First-principles data

[r2SCAN+rVV10] orthorhombic YbLaSe3 (space group #63), (001) slab, top layer Se, then Yb: E_vac − E_F = 5.59 eV